rev-vdW-DF2 run on Sn2PtS6 (P-3m1, trigonal) finished: C33 = 27.71 GPa, C44 = 12.87 GPa, Poisson's ratio (Voigt–Reuss–Hill average) = 0.240, m_h* (harmonic average over directions) = 1.799 m_0
r2SCAN run on CaTiCl6 (R-3, rhombohedral) finished: C33 = 44.01 GPa, C44 = 20.73 GPa, Poisson's ratio (Voigt–Reuss–Hill average) = 0.232, polycrystalline longitudinal sound velocity = 4.028 km/s, speed of sound (shear waves, polycrystal) = 2.378 km/s, Debye temperature derived from elastic moduli = 267.3 K
PBEsol run on Mg4IrPtAl2 (P-6m2, hexagonal) finished: C33 = 129.8 GPa, C44 = 51.61 GPa, Poisson's ratio (Voigt–Reuss–Hill average) = 0.286, polycrystalline longitudinal sound velocity = 5.074 km/s, speed of sound (shear waves, polycrystal) = 2.778 km/s, Debye temperature derived from elastic moduli = 355.5 K
r2SCAN run on Mg4Pt2PdIn (R-3m, rhombohedral), with the lattice vectors of Mg4Pt2PdAg finished: C33 = 228.9 GPa, C44 = 36.69 GPa, Poisson's ratio (Voigt–Reuss–Hill average) = 0.350, polycrystalline longitudinal sound velocity = 4.407 km/s, speed of sound (shear waves, polycrystal) = 2.118 km/s, Debye temperature derived from elastic moduli = 281.0 K